Simulation summary

[HSE03] MoSSe (space group No. 164), isolated sheet, 2 layers: VBM depth below vacuum = 6.10 eV
[revPBE] w-BN (space group P63mc), (11-20) surface, 3.8 Å film: VBM depth below vacuum = 6.08 eV
[DFT (PBE)] Ga3AlP2As2 (space group Cm), (010) surface, 9.8 Å film: VBM depth below vacuum = 5.24 eV
[DFT (PBEsol)] GeSiO4 (space group Pmn21), (100) surface, 7.0 Å film: VBM depth below vacuum = 6.94 eV
[LAK] TiSiO4(100) (space group No. 65), 12.5 Å film: VBM depth below vacuum = 8.04 eV
[DFT-LDA] In2NAs(11-20) (space group No. 160), 7.7 Å film: VBM depth below vacuum = 4.96 eV
[HSEsol] BSb(110) (space group No. 216), 9.3 Å film: VBM depth below vacuum = 5.18 eV
[DFT (PBE)] Cd2HgS2Se (space group P3m1), (11-20) surface, 8.6 Å film: VBM depth below vacuum = 5.78 eV
[DFT (PBEsol)] ordered Ga0.5Al0.5P0.5Sb0.5(11-20) (space group No. 156), 8.2 Å film: VBM depth below vacuum = 5.07 eV
[r2SCAN meta-GGA] LaScAl2O6(100) (space group No. 44), 8.0 Å film: VBM depth below vacuum = 6.47 eV
[DFT (PBEsol)] NaPF6(001) (space group No. 225), 7.8 Å film: VBM depth below vacuum = 9.53 eV
[PBE+D3(BJ)] HfNCl (space group Pmmn), sheet, 1 layer: VBM depth below vacuum = 6.16 eV
[PBE+D3] BaSeS(010) (space group No. 9), 7.4 Å film: VBM depth below vacuum = 3.78 eV
[DFT (PBE)] monoclinic ZrO2(010) (space group No. 14), 10.5 Å film: VBM depth below vacuum = 3.65 eV
[DFT-LDA] ordered Ga0.5Al0.5As0.5Sb0.5(11-20) (space group No. 160), 8.3 Å film: VBM depth below vacuum = 5.09 eV
[PBE+D3] alpha-quartz-type BeF2(0001), 8.8 Å film: VBM depth below vacuum = 9.69 eV